{"formula": "demicheleite-(I) (bismuth sulfoiodide)", "sg": "No. 62", "case": "-3% strain applied along the [100] axis", "xc": "r²SCAN+rVV10", "hole mass (harmonic mean over directions) [m_e]": 1.428, "energy relative to the unstrained cell [meV/atom]": 3.012, "uniaxial stress, positive in tension [GPa]": -1.011}